Compound & Symmetry & System & Theory & Remark & Defect formation energy [eV] \\
\hline
ordered Ge2.5Si4.5C & Pmm2 & neutral silicon monovacancy (V_Si) (site 6 of 6), 32-atom cell, from the pure elements & LDA & doubtful: it includes the strain energy of another functional's geometry & 3.03 \\
Mg2CdSn3O6 & Cm & neutral cadmium monovacancy (V_Cd), 48-atom cell, from the pure elements & SevenNet-0+D3(BJ) (machine-learned potential) & - & 2.09 \\
LaAg2O4 & C2/c & neutral oxygen monovacancy (V_O), 28-atom cell, from the pure elements & PBEsol & - & 1.07 \\
Mn2Ni5Ge & Pbam & neutral nickel monovacancy (V_Ni) (site 2 of 3), 32-atom cell, from the pure elements & r2SCAN & - & 1.38 \\
ZnGa2SnN4 & I-4 & neutral zinc-on-tin antisite defect (Zn_Sn), 40-atom cell, from the pure elements & r2SCAN & - & 2.78 \\
KNaWO2F4 & P4/nmm & neutral tungsten-on-sodium antisite defect (W_Na), 36-atom cell, from the pure elements & PBEsol & - & 5.05 \\
Ba2MgBiO6 & Fm-3m & neutral barium monovacancy (V_Ba), 30-atom cell, from the pure elements & r2SCAN & - & 10.58 \\
PbSn2ZnS4 & Cm & neutral tin monovacancy (V_Sn) (3-fold site), 32-atom cell, from the pure elements & PBEsol+D3(BJ) & doubtful: it includes the strain energy of another functional's geometry & 2.34 \\
TiNb5Al2C4 & P-3m1 & neutral titanium-on-aluminum antisite defect (Ti_Al), 48-atom cell, from the pure elements & PBEsol & - & 1.09 \\
TlAsTe2 & R3m & neutral thallium monovacancy (V_Tl), 28-atom cell, from the pure elements & r2SCAN & - & 0.90 \\
Ca3Ni2Ga3 & P-1 & neutral gallium-on-nickel antisite defect (Ga_Ni), 32-atom cell, from the pure elements & r2SCAN+rVV10 & - & 0.02 \\
Pt5In & C2/m & neutral platinum monovacancy (V_Pt) (site 3 of 3), 36-atom cell, In-rich & MACE-MPA-0 (machine-learned potential) & - & 0.20 \\
ordered MgRh2Sn0.5Ge0.5 & P4/mmm & neutral oxygen interstitial (O_i), 32-atom cell, from the pure elements & PBEsol & - & -0.40 \\
Sr2Pt3NiAl4 & P-4m2 & neutral aluminum monovacancy (V_Al) (site 1 of 3), 30-atom cell, from the pure elements & SevenNet-0 (machine-learned potential) & - & 1.93 \\
BaLaPd2Sb2 & P-3m1 & neutral palladium-on-lanthanum antisite defect (Pd_La), 24-atom cell, from the pure elements & PBEsol & doubtful: a reported test of magnetic order or of stability may not show what is said of it & 3.98 \\
Ba3CaMg & Cmcm & neutral calcium-on-barium antisite defect (Ca_Ba) (4-fold site), 30-atom cell, from the pure elements & PBEsol & - & 0.01 \\
Ta2MoN3 & Pmc21 & neutral N vacancy (next to 2 Mo and 3 Ta), 24-atom cell, from the pure elements & PET-OMAD-S (machine-learned potential) & - & 2.04 \\
Zr4GaSi & I422 & neutral Zr vacancy, 24-atom cell, from the pure elements & HSE06 & doubtful: it includes the strain energy of another functional's geometry & 4.29 \\
Sr3Cu2Zn2As4 & P-3m1 & neutral Cu-on-As antisite (3-fold site), 33-atom cell, from the pure elements & HSE06 & doubtful: it includes the strain energy of another functional's geometry & 4.01 \\
Mn4RhCo3 & I4/mmm & neutral cobalt-on-rhodium antisite defect (Co_Rh), 32-atom cell, from the pure elements & SOGGA & doubtful: it includes the strain energy of another functional's geometry & 0.34 \\
MnCo5Al4 & P4/mmm & neutral cobalt monovacancy (V_Co) (site 1 of 3), 40-atom cell, from the pure elements & r2SCAN & - & 1.45 \\
ordered PbS0.75Se0.25 & R-3m & neutral selenium-on-sulfur antisite defect (Se_S) (site 2 of 2), 32-atom cell, from the pure elements & r2SCAN & - & 0.06 \\
Ca3La2 & R-3m & neutral H interstitial, 35-atom cell, Ca-rich & r2SCAN & - & -0.83 \\
LaPdCd & P31m & neutral cadmium monovacancy (V_Cd), 27-atom cell, from the pure elements & r2SCAN & - & 1.51 \\
Pt5GaAs & P4/mmm & neutral arsenic monovacancy (V_As), 28-atom cell, from the pure elements & PBEsol & - & 2.96 \\
La4Ge3 & I-43d & neutral Ge vacancy, 28-atom cell, Ge-rich & HSE06 & doubtful: it includes the strain energy of another functional's geometry & 2.89 \\
CaCu4In & F-43m & neutral nitrogen interstitial (N_i), 24-atom cell, from the pure elements & PBEsol & - & 0.96 \\
LaIrAuAl5 & Imm2 & neutral gold monovacancy (V_Au), 32-atom cell, from the pure elements & vdW-DF-cx & doubtful: it includes the strain energy of another functional's geometry & 1.80 \\
NpOSe & P4/nmm & neutral neptunium monovacancy (V_Np), 24-atom cell, from the pure elements & PBEsol & doubtful & 5.06 \\
Ti2B3 & Cmcm & neutral B interstitial, 50-atom cell, B-rich & optPBE-vdW & doubtful: it includes the strain energy of another functional's geometry & 2.82 \\
Zr3TiMoC5 & Cm & neutral molybdenum-on-zirconium antisite defect (Mo_Zr) (site 1 of 3), 30-atom cell, from the pure elements & rev-vdW-DF2 & doubtful: it includes the strain energy of another functional's geometry & 1.93 \\
Sn2Ge5 & P-1 & neutral Sn vacancy (next to 2 Ge and 2 Sn), 28-atom cell, Sn-rich & r2SCAN+SOC & doubtful: it includes the strain energy of another functional's geometry & 2.01 \\